compound; space group; case; functional; remark; calculated widest band gap in the vicinity of the Fermi level [eV]; calculated highest occupied to lowest unoccupied eigenvalue gap [eV]; measured
α-Ge₃N₄; -; Co incorporated on the Ge sublattice (Co_Ge) (site 1 of 2), site fraction 1/12; DFT-r2SCAN; -; 0.512; 0.493; -
Pb₇Se₃Te₄; Cm; -; DFT-HSE06; -; 0.842; 0.842; -
cubic SrTiO3; Pm-3m; -; DD-RSH-CAM; -; 4.374; 4.374; band gap 3.25 eV (cubic perovskite)
rhombohedral graphite (C); R-3m; Ge substituting for C, 1 in 50; HSE12s; -; 0.380; 0.380; undoped C (diamond, Fd-3m): band gap 5.33 eV (indirect)
baddeleyite-type HfO₂; -; -; EV93; -; 4.436; 4.436; band gap 5.7 eV (monoclinic)
KVCl₆; F4̄3m; Mo incorporated on the vanadium sublattice (Mo_V), site fraction 1/4; B1WC; doubtful; 0.803; 0.803; -
ordered In₀.₈₇₅Ga₀.₁₂₅Te₀.₃₇₅Se₀.₆₂₅; P3m1; neutral Se vacancy (V_Se) (site 2 of 5), cell size N_atoms = 48; HISS; -; 0.887; 0.887; -
In2Ti2O7; C2/m; -; DFT-PBEsol; -; 3.193; 3.193; -